Computed values

At the harmonic transition-state theory on optB88-vdW//rev-vdW-DF2 level, the Langmuir–Hinshelwood step cyclo[CH(O)CH₂CH₂CHCHCH₂CH₂CH](a) + O(a) → cyclo[CCH₂CH₂CH(O)CHCH₂CH₂CH](a) + OH(a) over Ru(0001) (remark: the same calculation in rev-vdW-DF2 missed its lab check on barriers) shows a log10 of the forward rate constant in s⁻¹ (200 °C, per site at unit coverages) of 1.0, a log10 of the forward rate constant in s⁻¹ (300 °C, per site at unit coverages) of 3.2, a log10 of the forward rate constant in s⁻¹ (400 °C, per site at unit coverages) of 4.7 and a log10 of the backward rate constant in s⁻¹ (300 °C, per site at unit coverages) of 5.1.
According to LAK on r2SCAN geometries, an O atom (bonded to 4 In at 2.15 to 2.36 Å) in amorphous In-Ga-O with In:Ga = 3:1 (pristine, quenched model 3) (remark: such values missed their lab check; a learned potential made the glass) has a quadrupole coupling C_Q of ¹⁷O of 2.71 MHz.
According to r2SCAN, a Ga atom (neighbours O at 1.88, 1.88, 1.88 and 1.89 Å; nearest metal Ga at 3.12 Å) in amorphous Ga-Zn oxide (Ga:Zn = 1:1) (defect-free, quenched sample 1) (remark: not checked against measurements; a learned potential made the glass) has an initial-state Ga 1s binding-energy shift (relative to its element's mean in the defect-free film) of 0.32 eV.
At the HSE06 (relaxed in HSE06) level, O interstitial in amorphous In-Zn-O (In:Zn = 1:3) (at a site where it rests at charge 0 as a peroxide ion, with O bonded to Zn at 2.07 Å, In at 2.28 Å, In at 2.41 Å, and O bonded to Zn at 2.05 Å, Zn at 2.10 Å, In at 2.22 Å) (remark: a learned potential made the glass; not checked against measurements, and a related check on crystals missed; the RPA puts such levels lower in energy; one site in one model; includes a lasting rearrangement of the glass) shows a transition level below conduction band (0/-2) of 0.70 eV.
At the harmonic transition-state theory on optB88-vdW//rev-vdW-DF2 level, decomposition of adsorbed MoO₂(C₂H₅)F to adsorbed MoO₂F and adsorbed C₂H₅ on the Mo(110) surface (remark: the same calculation in rev-vdW-DF2 missed its lab check on barriers) shows a log10 of the forward rate constant in s⁻¹ (200 °C) of 8.8, a log10 of the forward rate constant in s⁻¹ (300 °C) of 9.5, a log10 of the forward rate constant in s⁻¹ (400 °C) of 10.0 and a log10 of the backward rate constant in s⁻¹ (300 °C, per site at unit coverages) of 5.5.
At the B2GP-PLYP-D3(BJ)//ωB97X-D3(BJ) level, the gas-phase ion-pair formation e⁻ + SeHMe → SeH⁻ + CH3⁺ + e⁻ (remark: not checked against measurements) shows a thermochemical threshold energy at 0 K of 10.28 eV.
At the r2SCAN level, a Zn atom (bonded to 4 O; 3.85 Å from the defect) at an O vacancy holding one H (charge +1; as H on metal; the missing O was bonded to 2 Ga and 1 Zn; nearest metals Ga at 1.7 Å, Zn at 2.9 Å, Ga at 3.0 Å, Zn at 3.4 Å and Zn at 3.4 Å) in amorphous Ga-Zn-O with Ga:Zn = 1:2 (remark: such values missed their lab check; a learned potential made the glass; the sign means little, as η is near 1) shows a quadrupole coupling C_Q of ⁶⁷Zn of -20.0 MHz and a field-gradient asymmetry η of 0.98.
At the harmonic transition-state theory on RPBE//rev-vdW-DF2 level, Hf(NH₃)Cl₂(ads) → HfCl₂(ads) + NH₃(ads) on mixed-terminated (Hf/N) HfN(100) (remark: the program warned about an electronic state) shows a log10 of the forward rate constant in s⁻¹ (200 °C) of 3.8, a log10 of the forward rate constant in s⁻¹ (300 °C) of 5.4, a log10 of the forward rate constant in s⁻¹ (400 °C) of 6.5 and a log10 of the backward rate constant in s⁻¹ (300 °C, per site at unit coverages) of 6.5.
According to r2SCAN, an In atom (with a share of the trapped electrons; neighbours O at 2.13, 2.20, 2.22, 2.28 and 2.59 Å; nearest metal In at 2.87 Å; 2.07 Å from the defect) at an O vacancy (charge 0; the missing O was bonded to 2 In and 2 Ga; nearest metals In at 2.1 Å, In at 2.1 Å, Ga at 2.1 Å, Ga at 2.4 Å and In at 3.5 Å) in amorphous 3:2:1 indium-gallium-zinc oxide (remark: a learned potential made the glass) has a gain of s electrons in the atom's sphere (relative to the same atom without the defect) of 0.11.
At the ωB97M-V//ωB97X-D3(BJ) level, gaseous CF3CF=CHF (name: (Z)-1,2,3,3,3-pentafluoropropene) shows a change in the cation's energy on relaxing from the neutral's geometry of -0.52 eV.
At the PBE0-D3(BJ)//ωB97X-D3(BJ) level, the gas-phase dissociation CH2OMe → CH3OCH + H (parent molecule: methoxymethyl radical) (remark: not checked against measurements) shows a bond dissociation energy at 0 K of 3.60 eV.
At the optB88-vdW//rev-vdW-DF2 level, the reaction RuCl2* → RuCl* + Cl* on Al-terminated RuAl(100) (remark: this method puts whole depositions too far uphill) shows a reaction energy (each species adsorbed separately) of -0.60 eV.
According to CCSD(T)//PBE0-D3(BJ), the gas-phase reaction Sc(OiPr)3 + H2O → Sc(OH)(OiPr)2 + iPrOH (remark: not checked against measurements; the saddle lies below the separated products; the reactants first form a complex; the barrier from the reactants' complex may be much higher) has an activation enthalpy at 298 K (one step, from separated reactants) of -78.4 kJ/mol.
According to RPBE-D3//r2SCAN+rVV10, AlCl₃ on a-Al₂O₃ with 7.2 F per nm² (coverage 0.90 × 10¹⁴ cm⁻², molecular state) (remark: not checked against measurements; one small patch, and a learned potential made the glass; the surface is metastable, as it has a lower form; a bond of the surface opens) has an adsorption energy (against half a free Al2Cl6 molecule) of -1.10 eV.
According to RPBE, the Ni adatom on Ni/Si-terminated L12 Ni3Si(111) (ideal cut) (remark: not checked against measurements; uses lower magnetic states in which it wasn't relaxed) has an effective formation energy (against the bulk, stoichiometric crystal at 300 °C) of 1.02 eV.
At the DD-PBE0 + transition-state theory with r2SCAN prefactors level, V_O in amorphous In-Ga-Zn-O (In:Ga:Zn = 1:1:2 at. ratio) (162-atom model no. 5) (remark: a learned potential made the glass; not checked against measurements) shows a log10 of the defect's diffusivity in cm²/s (charge +2, at 100 °C) of -18.7, a log10 of the defect's diffusivity in cm²/s (charge +2, at 200 °C) of -15.1, a log10 of the defect's diffusivity in cm²/s (charge +2, at 300 °C) of -12.7 and a log10 of the defect's diffusivity in cm²/s (charge +2, at 400 °C) of -11.1.
At the ωB97M-V/SMD//B3LYP-D4 level, the cleavage of the B–O bond in the borosilicate glass model cluster BF₂–OSi(OH)₃ by aqueous F⁻ (3 additional explicit water molecules, 1 M etchant, associative mechanism) (remark: this method missed its lab check) shows an electronic energy of the reactant complex relative to the separated reactants of -56.3 kJ/mol, an electronic energy of the first intermediate relative to the separated reactants (adduct) of -133.3 kJ/mol, an electronic energy of the second transition state relative to the separated reactants (H transfer) of -57.6 kJ/mol, an electronic energy of the second intermediate relative to the separated reactants (adduct) of -79.1 kJ/mol, an electronic energy of the third transition state relative to the separated reactants (B-F forms and B-O breaks) of -2.9 kJ/mol and an electronic energy of the product complex relative to the separated reactants of -150.6 kJ/mol.
According to RPBE//r2SCAN+rVV10, the reaction O(surface) + 2 HCl(g) → 2 Cl(surface) + H2O(g) on initially bare α-quartz SiO2(0001), closed by siloxane bridges, after replacing 2.8 O per nm² by 2 Cl each (1.44 nm² cell) (remark: not checked against measurements; a rebuilt layer, which a real surface needn't reach) has a mean reaction energy (from zero up to this coverage) of 0.38 eV and a mean reaction energy (from 1.4 per nm² up to this coverage) of 0.44 eV.
According to HSE06-D3(BJ)//r2SCAN+rVV10, the etch step H(g) → H (on its neighbour Ge), with the surface's Ge-Ge parted (the first reaction of H• near the Si-Ge back bond of (*Ge)(*Si)SiH2; once the site has reacted with 1 H2) on 2×1-reconstructed Si₀.₅Ge₀.₅(100) surface, one H per dimer atom (at a site where one Ge atom starts bonded to Si at 2.39, Ge at 2.43, Ge at 2.44, Ge at 2.45 Å, 1.22 nm² cell) (remark: not checked against measurements; one random arrangement of the alloy) has a reaction energy (from the separated reactants to the product) of -0.79 eV.
According to r2SCAN, an In atom (bonded to 6 O; 3.00 Å from the defect) at an O vacancy holding one H (charge -1; as H on metal; the missing O was bonded to 3 In; nearest metals In at 1.5 Å, In at 2.1 Å, In at 2.4 Å, Zn at 2.4 Å and In at 3.6 Å) in amorphous In-Zn-O with In:Zn = 2:1 (remark: such values missed their lab check, which had only other elements; a learned potential made the glass; it may ionize in a larger cell; metals trap two of the electrons, and in HSE06 such forms are almost never as stable as charge +1; includes a lasting rearrangement of the glass) has a quadrupole coupling C_Q of ¹¹⁵In of -206 MHz and a field-gradient asymmetry η of 0.71.
According to r2SCAN+rVV10//rev-vdW-DF2, the reaction CuCl* → Cu* + Cl* on Al-terminated θ-CuAl2(001) precovered with 4.1 CH3 per nm² (surface cell area 1.46 nm²) (remark: the same calculation in rev-vdW-DF2 missed its lab check on clean surfaces' barriers; the surface itself rearranges; an adsorbed atom has sunk below the surface; no saddle, as the path falls straight to the products) has an energy of the proposed path's top above the separately adsorbed products of 0.80 eV.
According to HSE06 + Boltzmann transport with a constant relaxation time, CrB-type NbB [Cmcm, orthorhombic] (r²SCAN geometry, c < a < b setting) (remark: the same calculation in r2SCAN missed its lab check on Hall coefficients for a constant mean free path) has an ordinary weak-field Hall coefficient at 295 K (negative if electron-like) (field along a) of -5.07 ×10⁻¹⁰ m³/C, an ordinary weak-field Hall coefficient at 295 K (negative if electron-like) (field along b) of -4.20 ×10⁻¹⁰ m³/C, an ordinary weak-field Hall coefficient at 295 K (negative if electron-like) (field along c) of -9.00 ×10⁻¹⁰ m³/C and an ordinary weak-field Hall coefficient at 295 K (negative if electron-like) (averaged over directions) of -6.09 ×10⁻¹⁰ m³/C.
At the ωB97M-V//r2SCAN+rVV10 level, the etch reaction LaCl3(s) + CO(g) → LaCl3(CO)(g) of bulk LaCl3 [P63/m] (remark: only r2SCAN+rVV10 has a lab check's verdict) shows an overall reaction energy per atom removed of 3.32 eV.
According to r2SCAN, a Ga atom (neighbours O at 1.81, 1.86 and 1.92 Å; H at 1.55 Å; nearest metal Zn at 2.99 Å; 1.55 Å from the defect) at an O vacancy holding one H (charge -1; as H on metal; the missing O was bonded to 3 In and 1 Ga; nearest metals Ga at 2.3 Å, In at 2.3 Å, In at 2.4 Å, In at 2.5 Å and Zn at 3.1 Å) in amorphous 1:2:1 indium-gallium-zinc oxide (remark: not checked against measurements; a learned potential made the glass; it may ionize in a larger cell; metals trap two of the electrons, and in HSE06 such forms are almost never as stable as charge +1; includes a lasting rearrangement of the glass; without the cell's charged background, about 0.2 eV higher per unit of positive charge; with the core hole its sign may differ) has an initial-state Ga 1s binding-energy shift (relative to its element's mean in the defect-free film) of 0.10 eV and an initial-state Ga 1s binding-energy shift (relative to the same atom without the defect) of -0.11 eV.
At the ωB97X-D3(BJ) level, gaseous W(CO)3(PH3)⁻ (doublet, anion of: tricarbonyl(phosphine)tungsten) shows a shortest W-C distance (center to ligand) of 1.921 Å, a longest W-C distance (center to ligand) of 1.995 Å, a W-P distance of 2.412 Å, a smallest C-W-C angle of 84 degrees, a largest C-W-C angle of 91 degrees and a smallest C-W-P angle of 91 degrees.
At the HSE06-D3(BJ)//r2SCAN+rVV10 level, the reaction aniline → NHPh* + H* (by N-H scission, opening one of the surface's Si-Si bonds) on Si(100)-(2×1), with one NH2 and one H on each dimer, and every NH2 on the same side of the row (1.18 nm² cell) (remark: r2SCAN+rVV10 missed its lab check on barriers; the saddle covers only part of the step) shows an activation barrier (from the adsorbed state) of 1.19 eV and a transition-state energy (relative to the separated reactants) of 0.45 eV.
At the HISS level, an H at an O vacancy site in amorphous In Zn oxide with In and Zn in the atomic ratio 1:1 (remark: a learned potential made the glass; not checked against measurements; leaves out levels buried in the valence band; some of its traps are shallow in r2SCAN, and may ionise in a larger cell) shows a standard deviation over sites of the filled Kohn-Sham defect level (charge -1) of 0.29 eV.
At the HSE06 level, O vacancy with added H near the amorphous HfO₂/amorphous InGaZnO₄ interface (distance from interface 1 into the amorphous InGaZnO₄: 1.0 Å) (remark: one site in one model; the passivant doesn't stay bonded at the defect) shows a net spin moment (charge state +3) of 0.00 μB, a length of the H atom's shortest bond, to O (charge state +3) of 0.973 Å and an intrinsic atomic orbital (IAO) charge of the H atom (charge state +3) of 0.39 e.
At the HSE06 on r2SCAN geometries level, a Ga atom (bonded to 4 O; 3.64 Å from the defect) at interstitial H (charge +1; as a hydroxyl; nearest metals In at 2.7 Å, In at 2.7 Å, In at 2.8 Å, In at 3.2 Å and Ga at 3.4 Å) in amorphous 2:1:1 indium-gallium-zinc oxide (remark: such values missed their lab check; a learned potential made the glass) shows a quadrupole coupling C_Q of ⁷¹Ga of -10.0 MHz.
According to r2SCAN, the 30° Shockley partial in CdTe [F-43m] (Burgers vector 1/6⟨112⟩, line along ⟨110⟩, glide plane (111), core structure: shuffle set, without the glide set's core column, dipole array with cores 21 Å apart) (remark: not checked against measurements; the cell has little or no gap, so it may not be converged) has a smallest bond angle (at the Cd core) of 90 degrees and a largest bond angle (at the Cd core) of 130 degrees.
According to PBEsol on r2SCAN geometries, slip by 1/2[1-10] on (111) in GaAs [F-43m] (in the shuffle set, with 10×10²⁰ free electrons per cm³) (remark: not checked against measurements) has a unstable stacking fault energy (also relaxed sideways) of 740 mJ/m².
At the r2SCAN+rVV10 level, WF6 adsorbed on bare bixbyite Y2O3(111) (coverage 0.52 per nm², intact) shows a net Bader charge on the adsorbate of -0.56 e and a vacuum level shift on adsorption of 0.74 eV.